Simulation summary

r2SCAN gives a (0 1 0)-oriented surface of Mg₂Pd₃Zn₄ [C2/m] (slab thickness = 7.8 Å) a calculated electronic band gap of 0.00 eV.

HSEsol predicts that a (1 1 1)-oriented surface of EuPd₃ [Pm3̄m] (slab thickness = 4.7 Å) has a calculated electronic band gap of 0.00 eV.

HSE06 gives the (110) surface of ScPd2Pb [Fm-3m] (4.7 Å film) a calculated electronic band gap of 0.00 eV.

HSE06 predicts that a (1 0 0)-oriented surface of CrFeCo₂ [I4̄m2] (slab thickness = 3.5 Å) has a calculated electronic band gap of 0.00 eV.

HSE06 predicts that a (1 0 0)-oriented surface of CaFeNiAs₂ [I4̄m2] (slab thickness = 7.9 Å) (remark: not the ground state) has a calculated electronic band gap of 0.00 eV.

HSE06 gives NbVO₅ [P4/nmm] a calculated electronic band gap of 3.13 eV.

r2SCAN gives a (1 0 0)-oriented surface of La₂Sb [Pnma] (slab thickness = 10.3 Å) a calculated electronic band gap of 0.00 eV. Experiment gives bulk La2Sb (I4/mmm) a band gap of 0 eV (a metal, no gap).

r²SCAN+D3(BJ) predicts that a (1 0 0)-oriented surface of LiCdPSe₄ [I4̄] (slab thickness = 12.4 Å) has a calculated electronic band gap of 2.22 eV.

PBEsol predicts that Ca4Bi4O8IBrCl2 [Cm] has a calculated electronic band gap of 3.14 eV.

HSE06 gives Ba4Pt8As3P [C222] a calculated electronic band gap of 0.00 eV.

r2SCAN gives a (1 0 0)-oriented surface of LaRu₂Si₂N [I4/mmm] (slab thickness = 4.1 Å) a calculated electronic band gap of 0.00 eV.

rVV10 gives a (1 0 0)-oriented surface of UCuPO [P4/nmm] (slab thickness = 3.7 Å) a calculated electronic band gap of 0.00 eV.